At the r2SCAN+rVV10 with HSE06 band edges level, the δ-Ni2Si(101)/cubic AlP(110) interface (remark: this method failed a lab check: a barrier's change between two metals on one substrate) shows an electron barrier of 0.80 eV and a hole barrier of 1.47 eV.
At the r2SCAN+rVV10 with HSE06 band edges level, the Pt(001)/InTaO4(010) interface shows an electron barrier of 2.22 eV.
At the r2SCAN+rVV10 level, the Ba(110)/LaAlO3(10−10) interface (remark: this method failed a lab check: a work of adhesion's change between two substrates) shows a work of separation of 1.00 J/m², a work of adhesion (at most twice the metal's surface energy) of 0.80 J/m² and a contact angle of 0 degrees.
At the hybrid DFT (HSE06) level, tetragonal CuInSe2(110) on a tetragonal CdSnP2(110) substrate (remark: not checked against measurements) shows a valence offset (film less substrate) of 0.16 eV and a conduction offset (film less substrate) of -0.31 eV.